Task: estimate the PET-OMat-S (machine-learned potential) result for VTaSi2P2 [P4mm].
Answer: cell volume per atom 14 Å3/atom

Q: What does LDA give for Bi2IrLiO6 [R3]?
A: The cell volume per atom is 12 Å3/atom.